Calculated properties

[r2SCAN+rVV10] a-SiO2 with OH:Si = 1:6 (Si36O75H6 cell), reaction Si-O + HF → Si-F + H-O of one molecule with one Si-O bond, transition state of the reaction at one 1.64 Å bond chosen for a low-energy saddle point, where the Si under attack has 4 O neighbours and the leaving O has 2 Si, its other bond lying at 120° to this one (remark: the glass is a bond-switching model): Bader charge of the attacked Si = 3.26 e, Bader charge of the leaving O = -1.55 e, Bader charge of the molecule's F = -0.80 e, Bader charge of the transferred H = 0.69 e
[PBE0-D3(BJ)//ωB97X-D3(BJ)] the gas-phase dissociative ionization e⁻ + BH(OH2) → B(OH2)⁺ + H + 2 e⁻ (remark: not checked against measurements; a structure keeps a stray imaginary mode; the neutral has a lower form): thermochemical threshold energy at 0 K = 9.88 eV
[detailed balance with unit sticking on r2SCAN+rVV10//rev-vdW-DF2] CH3C(CH2)OH adsorbed on Ni/Si-terminated NiSi(111) (remark: the same calculation in rev-vdW-DF2 missed its lab check on binding energies): log10 of the desorption rate constant in s⁻¹ (200 °C) = -3.1, log10 of the desorption rate constant in s⁻¹ (300 °C) = 0.7, log10 of the desorption rate constant in s⁻¹ (400 °C) = 3.3
[r2SCAN+rVV10] polar o-HfO2 with 3.12% of the cations replaced by Ca and 1.56% of the O sites left vacant as compensation, (001) film, -1% biaxial strain, Hf31CaO63 SQS cell, homogeneous polarization switching via the tetragonal phase: mean travel of the anions relative to the cations = 0.549 Å, effective charge of an anion over its travel = -1.99 e